Computed values

trigonal NiVTeBr$_{2}$ [P$\bar{3}$m1], wavelength: 555, thickness: 200; r2SCAN, from the optical spectrum; plasma energy of the free electrons 2.28 eV
rhombohedral LiPdTe$_{2}$ [R$\bar{3}$m]; r2SCAN, from the optical spectrum; plasma energy of the free electrons 4.15 eV